Compound	System	Functional	Remark	Result
reaction of the NH2O⁻ anion with Si(GeH3)2(OH)–GeH3 (model compound for SiGe) that cleaves the Si–Ge linkage in water	3 further explicit waters, etchant at 1 mol/L, associative path	PBE0-D3(BJ)/SMD//B3LYP-D4	this method missed its lab check; the vibrations don't confirm a saddle	relative free energy of TS2 at 25 °C (Si-Ge cleavage, separated reactants taken as zero) 6.9 kJ mol⁻¹
reaction of the OH⁻ anion with Si(GeH3)(OH)2–GeH3 (model compound for SiGe) that cleaves the Si–Ge linkage in water	no further explicit waters, etchant at 1 mol/L, associative path	DLPNO-CCSD(T)/CBS//B3LYP-D4 plus ωB97M-V/SMD solvation	this method missed its lab check; in ωB97M-V/SMD it lies below a neighboring minimum, so is no barrier from that side; with so few waters the separated reactants lie too high, so the etchant seems too reactive	relative free energy of TS2 at 25 °C (Si-Ge cleavage, separated reactants taken as zero) -54.7 kJ mol⁻¹
the aqueous cleavage of the Si-Ge bond of SiH(GeH3)2-GeH3 (a cluster model of SiGe) by HF2⁻ with NH4⁺	3 further explicit waters, etchant at 1 mol/L, its parts already together, associative path	r²SCAN-D4/SMD//B3LYP-D4	this method missed its lab check; no saddle was found, so a constrained structure stands in for it; in ωB97M-V/SMD it lies below a neighboring minimum, so is no barrier from that side	Gibbs free energy ΔG at 25 °C of the second transition state, in which the Si–Ge bond breaks and H is transferred, referenced to infinitely separated reactants 93.0 kJ mol⁻¹
reaction of the HF2⁻ anion with Hf(OH)3–OHf(OH)3 (model compound for HfO2) that cleaves the Hf–O linkage in water	no further explicit waters, etchant at 1 mol/L, a path on which the metal first binds the new group	PBE0-D3(BJ)/SMD//B3LYP-D4	this method missed its lab check; includes the metal's uptake of water; the metal may hold too few waters; with so few waters the separated reactants lie too high, so the etchant seems too reactive; forms with a further bridge, which can be much lower, were left out	G(TS2) − ΣG(isolated reactants) for the Hf–F bond-forming step at 25 °C -32.4 kJ mol⁻¹; ΔG(separated reactants → Int2) at 25 °C, with the bond still intact and a new ligand other than water on the metal -103.4 kJ mol⁻¹; free energy of the third activated complex (H transfer) relative to the sum of the individual reactant free energies at 25 °C -56.3 kJ mol⁻¹
the aqueous cleavage of the Si-Ge bond of SiH(GeH3)(SiH3)-GeH3 (a cluster model of SiGe) by OH⁻	3 further explicit waters, etchant at 1 mol/L, associative path	LC-ωPBE-D3(BJ)/SMD//B3LYP-D4	this method missed its lab check; no saddle was found, so a constrained structure stands in for it	relative free energy of TS2 at 25 °C (Si-Ge cleavage, separated reactants taken as zero) 44.1 kJ mol⁻¹
oxidative attack of aqueous HO2⁻ on the Ge–Sn bond of the GeF3–SnH3 cluster model of GeSn	3 further explicit waters, etchant at 1 mol/L, multistep oxidation	r²SCAN-D4/SMD//B3LYP-D4	this method missed its lab check; no saddle was found, so a constrained structure stands in for it	G(TS2) − ΣG(isolated reactants) for the Ge–O bond-forming step at 25 °C 18.5 kJ mol⁻¹
Si–Si bond scission in SiH3-SiH3 (Si cluster model) by aqueous HF2⁻	2 further explicit waters, etchant at 1 mol/L, associative path	LC-ωPBE-D3(BJ)/SMD//B3LYP-D4	this method missed its lab check; no saddle was found, so a constrained structure stands in for it	G_rel of the second TS (Si–Si bond rupture, 25 °C, zero at the isolated reactants) 112.4 kJ mol⁻¹
hydrolytic Si–N scission mediated by aqueous NH3 in a Si(NH2)2F-N(SiH3)2 cluster representing silicon nitride	3 further explicit waters, etchant at 1 mol/L, associative path	ωB97M-V/C-PCM//B3LYP-D4	this method missed its lab check; in ωB97M-V/SMD it lies below a neighboring minimum, so is no barrier from that side	ΔG‡(TS2, H transfer) measured from the separated reactants at 25 °C 39.3 kJ mol⁻¹; free energy of the third activated complex (H transfer) relative to the sum of the individual reactant free energies at 25 °C 31.0 kJ mol⁻¹; fourth transition-state free energy with respect to infinitely separated reactants (hydrogen transfer, 25 °C) 41.6 kJ mol⁻¹; Gibbs free energy of TS6 relative to the free reactants at 25 °C (H transfer) 36.0 kJ mol⁻¹
neutral Si–N hydrolysis of Si(NH2)2(OH)-NHSiH3 (Si3N4 cluster model) in water	1 further explicit water, in pure water, associative path	ωB97M-V/SMD//B3LYP-D4	this method missed its lab check; in ωB97M-V/SMD it lies below a neighboring minimum, so is no barrier from that side	ΔG‡(TS2, H transfer) measured from the separated reactants at 25 °C 45.1 kJ mol⁻¹; free energy of the third activated complex (H transfer) relative to the sum of the individual reactant free energies at 25 °C 43.5 kJ mol⁻¹
aqueous cleavage of the Hf-O bond of Hf(OH)3-OAl(OH)2(H2O) (a cluster model of doped or mixed HfO2) by F⁻	3 further explicit waters, etchant at 1 mol/L, a path on which the metal first binds the new group	ωB97M-V/C-PCM//B3LYP-D4	this method missed its lab check; includes the metal's uptake of water; the metal may hold too few waters; forms with a further bridge, which can be much lower, were left out	relative free energy of TS2 at 25 °C (Hf-O cleavage, separated reactants taken as zero) -92.3 kJ mol⁻¹
hydrolytic Si–N scission mediated by aqueous H3PO4 in a Si(NHSiH3)(NH2)2-NH2 cluster representing silicon nitride	3 further explicit waters, etchant at 1 mol/L, associative path	LC-ωPBE-D3(BJ)/SMD//B3LYP-D4	this method missed its lab check	Gibbs free energy of TS2 (2 H transfers) relative to the separated reactants at 25 °C -24.4 kJ mol⁻¹; ΔG(separated reactants → adduct IM3) at 25 °C -68.3 kJ mol⁻¹
wet chemical oxidation of the In-P bond in InP (cluster model In(OH)2(H2O)-PH2) by aqueous H2O2	2 further explicit waters, etchant at 1 mol/L, multistep oxidation	ωB97M-V/SMD//B3LYP-D4	this method missed its lab check; no saddle was found, so a constrained structure stands in for it; includes the metal's uptake of water; the metal may hold too few waters	G(TS2) − ΣG(isolated reactants) for the In–O bond-forming step at 25 °C -308.9 kJ mol⁻¹
neutral Ga–As bond hydrolysis in Ga(OH)2(H2O)–AsH2 (GaAs cluster model) in water	3 further explicit waters, in pure water, hydrolysis	LC-ωPBE-D3(BJ)/SMD//B3LYP-D4	this method missed its lab check; in ωB97M-V/SMD it lies below a neighboring minimum, so is no barrier from that side; includes the metal's uptake of water; the metal may hold too few waters	relative free energy of TS2 at 25 °C (Ga-As cleavage, separated reactants taken as zero) 20.1 kJ mol⁻¹
Zr-O bond scission in ZrF3-OSi(OH)3 (Zr silicate cluster model) by aqueous HF in the presence of H3O⁺	3 further explicit waters, etchant at 1 mol/L, its parts already together, a path on which the metal first binds the new group	ωB97M-V/SMD//B3LYP-D4	this method missed its lab check; in ωB97M-V/SMD it lies below a neighboring minimum, so is no barrier from that side; includes the metal's uptake of water; the metal may hold too few waters; forms with a further bridge, which can be much lower, were left out	ΔG‡(TS2, H transfer) measured from the separated reactants at 25 °C -28.4 kJ mol⁻¹
the aqueous cleavage of the Ge-O bond of GeH(SiH3)2-OH (a cluster model of SiGe) by HF	3 further explicit waters, etchant at 1 mol/L, associative path	ωB97M-V/SMD//B3LYP-D4	this method missed its lab check; no saddle was found, so a constrained structure stands in for it	relative free energy of TS2 at 25 °C (Ge-O cleavage, separated reactants taken as zero) 15.2 kJ mol⁻¹
HF-induced Si–O bond scission in Si(CH3)(OH)2–OSiH3 (low-k OSG cluster model) in water	4 further explicit waters, etchant at 1 mol/L, associative path	LC-ωPBE-D3(BJ)/SMD//B3LYP-D4	this method missed its lab check; in ωB97M-V/SMD it lies below a neighboring minimum, so is no barrier from that side	ΔG‡(TS2, H transfer) measured from the separated reactants at 25 °C 55.2 kJ mol⁻¹; G(TS3, Si-O breaking) − ΣG(isolated reactants) at 25 °C 55.1 kJ mol⁻¹
HF-induced splitting of SiF3-OSi(OH)3 (SiO2 model cluster) at its Si–O bond under aqueous conditions	no further explicit waters, etchant at 1 mol/L, associative path	LC-ωPBE-D3(BJ)/SMD//B3LYP-D4	this method missed its lab check; no saddle was found, so a constrained structure stands in for it	relative free energy of TS2 at 25 °C (Si-O cleavage, separated reactants taken as zero) 22.3 kJ mol⁻¹
the aqueous cleavage of the Si-N bond of Si(NH2)2-NH in the ring Si(NH2)2NH(SiH2NH) (a cluster model of silicon nitride) by water (helped by H3PO4)	3 further explicit waters, etchant at 1 mol/L, associative path	ωB97M-V/C-PCM//B3LYP-D4	this method missed its lab check; in ωB97M-V/SMD it lies below a neighboring minimum, so is no barrier from that side	ΔG‡(TS2, H transfer) measured from the separated reactants at 25 °C -3.8 kJ mol⁻¹; fourth transition-state free energy with respect to infinitely separated reactants (hydrogen transfer, 25 °C) -36.7 kJ mol⁻¹; G(TS5) − G(separated reactants) for H transfer at 25 °C -69.5 kJ mol⁻¹
H3PO4-promoted aqueous Ge-Ge hydrolysis in germanium modeled as the Ge(GeH3)3-GeH3 cluster	3 further explicit waters, etchant at 1 mol/L, direct path with no adduct	ωB97M-V/C-PCM//B3LYP-D4	this method missed its lab check; in ωB97M-V/SMD it lies below a neighboring minimum, so is no barrier from that side	ΔG‡(TS2, H transfer) measured from the separated reactants at 25 °C 181.8 kJ mol⁻¹
the aqueous cleavage of the Sc-N bond of ScCl2(H2O)-NHSc(OH)2(H2O) (a cluster model of ScN) by HF with H3O⁺	3 further explicit waters, etchant at 1 mol/L, its parts already together, a path on which the metal first binds the new group	ωB97M-V/SMD//B3LYP-D4	this method missed its lab check; no saddle was found, so a constrained structure stands in for it; a structure keeps a stray imaginary mode; includes the metal's uptake of water; the metal may hold too few waters; forms with a further bridge, which can be much lower, were left out	relative free energy of TS2 at 25 °C (Sc-N cleavage, separated reactants taken as zero) -141.0 kJ mol⁻¹
hydrolytic cleavage of Si(CH3)F2-OSiH3 (model cluster for low-k SiOCH) at its Si–O bond with the aid of H3PO4 in aqueous medium	3 further explicit waters, etchant at 1 mol/L, associative path	r²SCAN-D4/SMD//B3LYP-D4	this method missed its lab check; in ωB97M-V/SMD it lies below a neighboring minimum, so is no barrier from that side	ΔG‡(TS2, H transfer) measured from the separated reactants at 25 °C 48.6 kJ mol⁻¹
H2O attack on the Si-P bond of SiF3-PH2 (P-doped Si cluster model) in aqueous solution, leading to its cleavage	3 further explicit waters, in pure water, associative path	r²SCAN-D4/SMD//B3LYP-D4	this method missed its lab check; in ωB97M-V/SMD it lies below a neighboring minimum, so is no barrier from that side	ΔG‡(TS2, H transfer) measured from the separated reactants at 25 °C 0.5 kJ mol⁻¹
aqueous cleavage of the Zn-O bond of Zn(OH)(H2O)2-OZn(OH)(H2O)2 (a cluster model of an oxide of In, Ga, Zn or Sn, such as IGZO or ITO) by NH2OH (by its O)	3 further explicit waters, etchant at 1 mol/L, a path on which the metal first binds the new group	ωB97M-V/C-PCM//B3LYP-D4	this method missed its lab check; includes the metal's uptake of water; the metal may hold too few waters; forms with a further bridge, which can be much lower, were left out	relative free energy of TS2 at 25 °C (Zn-O cleavage, separated reactants taken as zero) 15.2 kJ mol⁻¹; Gibbs free energy of the product complex relative to the separated reactants at 25 °C 3.7 kJ mol⁻¹
wet-etch step in which OH⁻(aq) breaks the Si-Si bond of Si(OH)3-Si(SiH3)2GeH3 (cluster model of SiGe)	3 further explicit waters, etchant at 1 mol/L, associative path	ωB97M-V/C-PCM//B3LYP-D4	this method missed its lab check; in ωB97M-V/SMD it lies below a neighboring minimum, so is no barrier from that side	G_rel of the second TS (Si–Si bond rupture, 25 °C, zero at the isolated reactants) -6.3 kJ mol⁻¹